DFT results

CCF2 adsorbed on Rh(100) was studied in r2SCAN+rVV10//rev-vdW-DF2 (remark: the same calculation in rev-vdW-DF2 missed its lab check), where its formation energy (against CH4(g), HF(g) and H2(g)) equals 2.99 eV.

F on O's site in amorphous In-Ga-Zn oxide (In:Ga:Zn = 5:1:3) (at an O site originally bonded to Ga at 1.92 Å, Zn at 2.14 Å, In at 2.26 Å, In at 2.28 Å, Fermi level at the conduction band minimum, against ½F2 and ½O2) was studied in HSE06 hybrid DFT (remark: a learned potential made the glass; not checked against measurements; one site in one model), where its formation energy (charge +1) equals -1.05 eV.

interstitial H near the interface of amorphous Al2O3 on ZnO(11-20) (2.7 Å into the amorphous Al2O3 from interface 1, bonded to 1 O at charge +1, bonded to 2 Al at charge -1, Fermi level at the VBM of ZnO, against H2 molecules) was studied in HISS (remark: one site in one model; not checked against measurements), where its formation energy (charge -1) equals 4.48 eV.

H_i close to the Ge(110)–GeO₂ boundary (1.3 Å into the amorphous GeO2 from interface 2, bonded to 1 O at charge +1, bonded to 1 O at charge -1, Fermi level at the VBM of Ge, against H2 molecules) was studied in HISS (remark: one site in one model; not checked against measurements), where its formation energy (charge +1) equals -0.32 eV.